one Re atom on free-standing monolayer 1H-TaS2 with O in place of one S of the upper face was studied in rev-vdW-DF2 (remark: not checked against measurements), where its energy barrier for penetration through the sheet from above, measured from the landing site equals 3.05 eV and its penetration barrier from below, relative to the landing site equals 3.56 eV.

one Sc atom on free-standing monolayer 1T-HfS2 with one S vacancy in the upper face was studied in RPBE on r2SCAN+rVV10 geometries (remark: not checked against measurements; may not be converged), where its energy barrier for penetration through the sheet from above, measured from the landing site equals 2.21 eV and its penetration barrier from below, relative to the landing site equals 2.30 eV.

one F atom on free-standing monolayer H-phase WS2 with the closest cross-face pair of S vacancies was studied in rev-vdW-DF2 on r2SCAN+rVV10 geometries (remark: r2SCAN+rVV10 missed the one such barrier measured; bonds of the sheet break open; only between two bound sites, not for getting free; partly strain, at r2SCAN+rVV10's lattice constant), where its sheet-crossing barrier E_b referenced to the landing site equals 3.26 eV.

Within r2SCAN+rVV10, isolated Re atom on substrate-free 1T-ZrS2 single layer with a cross-layer S vacancy pair on nearest-neighbour top and bottom sites (remark: not checked against measurements; the empty opening is metastable) is found to have an out-of-plane migration barrier through the layer from the landing site of 1.24 eV.

Within RPBE on r2SCAN+rVV10 geometries, isolated Cs atom on free-standing monolayer 1H-MoS2 containing a tilt grain boundary of misorientation angle 21.8° made of 5- and 7-membered rings with S-S homoelemental bonds (remark: not checked against measurements) is found to have an out-of-plane migration barrier through the layer from the landing site of 10.26 eV.

one Cl atom on free-standing monolayer 1H-MoS2 with O in place of one S of the upper face was studied in r2SCAN+rVV10 (remark: r2SCAN+rVV10 missed the one such barrier measured; bonds of the sheet break open; new bonds form within the sheet; the atom probably desorbs more easily than it passes), where its penetration barrier from the landing site, approaching from above equals 7.26 eV and its barrier to pass through the sheet from where it lands, from below equals 7.25 eV.

Within RPBE on r2SCAN+rVV10 geometries, lone scandium atom on a free-standing one-layer 1H-WSe2 membrane with a small pore of two neighbouring missing Se columns (remark: not checked against measurements; leaving the opening costs more) is found to have an out-of-plane migration barrier through the layer from the landing site of 1.27 eV and a penetration barrier through the sheet from the most stable site of 1.28 eV.

a lone Nb atom on free-standing trigonal-prismatic (1H) monolayer MoS2 with two O replacing the stacked S pair of one column was studied in HSE06+rVV10 on r2SCAN+rVV10 geometries (remark: not checked against measurements; a trap on the path costs more to leave), where its out-of-plane migration barrier through the layer from the landing site equals 1.60 eV.

Within RPBE on r2SCAN+rVV10 geometries, lone rhenium atom on a free-standing one-layer 1H-MoSe2 membrane with a small pore of two neighbouring missing Se columns (remark: not checked against measurements; the saddle is unconfirmed; leaving the opening costs more) is found to have an out-of-plane migration barrier through the layer from the landing site of 0.72 eV.

a single Pt adatom on free-standing pristine monolayer 1H-WSe2 under 2% biaxial tensile strain was studied in HSE06+rVV10 on r2SCAN+rVV10 geometries (remark: not checked against measurements; the top is a crossing of two electronic states), where its out-of-plane migration barrier through the layer from the landing site equals 1.82 eV.